| formula | space group | functional | remark | result |
|---|---|---|---|---|
| BaSrPd4Si2 | P-6m2 | r2SCAN meta-GGA | - | optical dielectric constant (real part, 633 nm) -5.1; imaginary permittivity ε″ at 633 nm 8.6 |
| OsCsOBr4 | C2/m | r2SCAN+rVV10 shifted to the HSE06 gap | - | theoretical optical absorption onset relative to Eg 0.06 eV; photon energy at which the direct absorption coefficient reaches 10 μm⁻¹ 1.20 eV; maximum theoretical PV efficiency for a 0.5-micrometer-thick absorber (direct absorption only) 4.7 % |
| NpPuS3 | Pnma | HSE06 hybrid DFT | - | theoretical minimum vertical gap between the valence and conduction bands 0.20 eV |
| ZnC4N4H2S6 | Pbcn | r2SCAN+rVV10 | - | 3d orbital population per Zn atom (occupied states) 10; occupied Zn 3d band center relative to the valence band maximum -6.09 eV; 2p orbital population per C atom (occupied states) 2.2; occupied C 2p band center relative to the valence band maximum -5.65 eV; 2p orbital population per N atom (occupied states) 3.3; occupied N 2p band center relative to the valence band maximum -6.04 eV |
| BiSbOSe2 | P4/nmm | r2SCAN+rVV10 | - | energy above the convex hull 56 meV per atom; cohesive energy (E_coh) 3.41 eV/atom; mass per unit volume 7.33 g cm⁻³; SOC-corrected formation energy -0.604 eV/atom |
| Mn3Cr2NbP6O24 | P1 | r2SCAN+U | - | hole effective mass at 9° from the a axis 12 m_0; hole mass 15° off the (010) normal 23 m_0; mh* at 23° from [1−1−1] 28 m_0 |
| Al4La5 | C2/m | r2SCAN meta-GGA | - | CIELAB lightness L* 82; redness (a*) 0.00; b* (CIELAB color) 0.00; chroma C* 0.00 |
| BaCu(SeO3)2 | P21/c | r2SCAN meta-GGA | - | elastic constant C11 47.4 GPa; elastic constant C12 27.7 GPa; elastic constant C13 28.4 GPa; elastic constant C22 63.4 GPa; elastic constant C23 26.9 GPa; elastic constant C33 85.4 GPa |
| Ca2PdPt4Sb3 | P-4m2 | r2SCAN meta-GGA | - | first-neighbor distance r(Pt–Sb) 2.52 angstrom; first-neighbor distance r(Pd–Pt) 2.68 angstrom; first-neighbor distance r(Ca–Pt) 3.31 angstrom |
| RaCm2F8 | C2/m | r2SCAN meta-GGA | - | Cm spin moment magnitude (with SOC) 6.26 μB |
| Co9EuSi2 | I41/amd | r2SCAN meta-GGA | - | volume magnetization μ0M 0.46 T; spin polarization P at the Fermi energy -50 % |
| In4Au4Ba3 | Immm | r2SCAN meta-GGA | metallic, and in good metals electrons carry most of the heat | K/μ 2.48; longitudinal wave velocity 2.91 km/s; shear wave velocity 1.49 km/s; mean sound speed 1.67 km/s; Debye temperature (ΘD) 165 K; amorphous limit of the lattice thermal conductivity 0.36 W m-1 K-1 |
| C18H24CuN6O10 | P-1 | HSE06 hybrid DFT | - | theoretical minimum vertical gap between the valence and conduction bands 3.77 eV |
| SnNbSb | Fmmm | r2SCAN meta-GGA | - | Nb 4d partial density of states at the Fermi level per eV per Nb atom 0.58; Sn 5s partial density of states at the Fermi level per eV per Sn atom 0.014; Sn 5p partial density of states at the Fermi level per eV per Sn atom 0.17; Sb 5s partial density of states at the Fermi level per eV per Sb atom 0.007; Sb 5p partial density of states at the Fermi level per eV per Sb atom 0.12 |
| NiGe | P63/mmc | r2SCAN meta-GGA | - | 3d orbital population per Ni atom (occupied states) 8.8; Ni 3d-band center vs. EF (occupied states) -2.42 eV; 4s orbital population per Ge atom (occupied states) 1.5; Ge 4s-band center vs. EF (occupied states) -8.86 eV; 4p orbital population per Ge atom (occupied states) 2.8; Ge 4p-band center vs. EF (occupied states) -3.71 eV |
| ZnIr2RhMg2Y3 | Amm2 | r2SCAN meta-GGA | metallic, and in good metals electrons carry most of the heat | K/μ 2.62; longitudinal wave velocity 4.36 km/s; shear wave velocity 2.19 km/s; mean sound speed 2.46 km/s; Debye temperature (ΘD) 270 K; amorphous limit of the lattice thermal conductivity 0.66 W m-1 K-1 |